Computed values

According to LAK on r2SCAN geometries, an O atom (bonded to 1 In, 2 Ga and 1 Zn; 2.71 Å from the defect) at an O vacancy holding one H (charge -1; as H on metal; the missing O was bonded to 2 In and 1 Ga; nearest metals In at 1.9 Å, In at 2.5 Å, Ga at 3.1 Å, Ga at 3.7 Å and Ga at 3.8 Å) in amorphous InGaZnO4 (a-InGaZnO4) (remark: such values missed their lab check; a learned potential made the glass; it may ionize in a larger cell; metals trap two of the electrons, and in HSE06 such forms are almost never as stable as charge +1) has a ¹⁷O C_Q of 3.10 MHz.